With WC, we obtain for SbInO3 in Pnma (remark: doubtful: it includes the strain energy of another functional's geometry) a formation energy of -1.4 eV/atom. Calculations on Mo2Re2S5Te3 in P3m1, trigonal with rVV10 yield a formation energy of -0.3 eV/atom. Calculations on Nb2PdS4 in C2/m, monoclinic with SOGGA yield a formation energy of -1.0 eV/atom. With r2SCAN, we obtain for B4PAsBiSb in Pm, monoclinic a formation energy of 0.3 eV/atom. Calculations on Ca3SeTe2 in P-3m1, trigonal with r2SCAN yield a formation energy of -2.0 eV/atom. With rSCAN, we obtain for Hf5TiRh4 in P4/mmm (remark: doubtful: it includes the strain energy of another functional's geometry) a formation energy of -0.7 eV/atom. With r2SCAN, we obtain for Ba2NiCuAs2 in P-6m2, hexagonal a formation energy of -0.9 eV/atom. Calculations on C10H6Se2 in P-1, triclinic with rVV10 yield a formation energy of 0.0 eV/atom. Calculations on Y8C2BiAs3 in Amm2 with r2SCAN+SOC yield a formation energy of -1.0 eV/atom. With SevenNet-0 (machine-learned potential), we obtain for V4Co4Zn3Cu in I4mm a formation energy of -0.1 eV/atom. With r2SCAN, we obtain for YSb2O4Cl in P4/mmm, tetragonal a formation energy of -2.3 eV/atom. With MS1, we obtain for Cu4Ca2SiGeS8 in Amm2, orthorhombic (remark: doubtful: it includes the strain energy of another functional's geometry) a formation energy of -0.8 eV/atom. With OFR2, we obtain for Y4IrTe3 in Cmmm, orthorhombic (remark: doubtful: it includes the strain energy of another functional's geometry) a formation energy of -1.3 eV/atom. With BEEF-vdW, we obtain for Hg5Se4Te in R3m (remark: doubtful: it includes the strain energy of another functional's geometry) a formation energy of 0.0 eV/atom. Calculations on PdNSe2F6 in Cmmm, orthorhombic with rev-vdW-DF2 yield a formation energy of -0.9 eV/atom. With PET-OMat-S+D3(BJ) (machine-learned potential), we obtain for Ca4As2HBr in R-3m, rhombohedral a formation energy of -1.3 eV/atom. With r2SCAN, we obtain for CaBi2ZrO6 in R3 a formation energy of -2.4 eV/atom. With PET-OMat-S (machine-learned potential), we obtain for SrPd2GaAl in I-4m2, tetragonal a formation energy of -0.7 eV/atom. With PBEsol, we obtain for BeZrIrAl in F-43m a formation energy of -0.6 eV/atom. With r2SCAN-L, we obtain for Ru5Si3 in Cmmm, orthorhombic (remark: doubtful: it includes the strain energy of another functional's geometry) a formation energy of -0.2 eV/atom. With MACE-MPA-0 (machine-learned potential), we obtain for LaRh2P in Cmmm, orthorhombic a formation energy of -1.1 eV/atom. Calculations on Fr3RbBrCl3 in Amm2 with r2SCAN yield a formation energy of -2.1 eV/atom. With PET-OMat-S (machine-learned potential), we obtain for WTi8 in I4/mmm a formation energy of 0.1 eV/atom. Calculations on C12H4F4Cl2Se2 in P-1, triclinic with GAM (remark: doubtful: it includes the strain energy of another functional's geometry) yield a formation energy of -0.3 eV/atom. Calculations on Pb5SnS5Se in Pm with PET-OMat-S (machine-learned potential) yield a formation energy of -0.5 eV/atom. Calculations on MgIr2Sn2 in P4/nmm, tetragonal with OFR2 yield a formation energy of -0.1 eV/atom. With PBEsol, we obtain for BaTiAs2 in P63/mmc, hexagonal a formation energy of -0.9 eV/atom. With rSCAN, we obtain for Y2CoCu in P4/mmm, tetragonal (remark: not the ground state; doubtful: it includes the strain energy of another functional's geometry) a formation energy of -0.2 eV/atom. With BEEF-vdW, we obtain for CCl3F3Si in C2/m, monoclinic (remark: doubtful: it includes the strain energy of another functional's geometry) a formation energy of -1.5 eV/atom. With PET-OMat-S (machine-learned potential), we obtain for TaPd9Ga2 in I4/mmm, tetragonal (I4/mmm order with 56% unlike pairs) a formation energy of -0.5 eV/atom. Calculations on LaAuZnAs2 in P3m1, trigonal with r2SCAN yield a formation energy of -0.8 eV/atom. Calculations on LiVPtZn in F-43m, cubic with LDA yield a formation energy of -0.4 eV/atom.